DFT results

* V_O+H near the SiO2/4H-SiC polar-face interfaces, depth 5.0 Å from interface 1 into amorphous SiO2, 4H-SiC Si face (0001): HISS (remark: one site in one model; one charge is only metastable; the passivant doesn't stay bonded at the defect; its depth differs with its charge; the same calculation in HSE06 missed its lab check) E(+3/+1) − E_V in terms of the 4H-SiC valence band edge -0.52 eV, E(+2/+1) − E_V in terms of the 4H-SiC valence band edge -1.66 eV